* gaseous InCl2(NHtBu), name: (tert-butylamido)dichloroindium: ωB97X-D3(BJ) In-Cl distance (center to ligand) 2.302 Å, In-N distance 1.990 Å, Cl-In-Cl angle 114 degrees, smallest Cl-In-N angle 119 degrees, largest Cl-In-N angle 127 degrees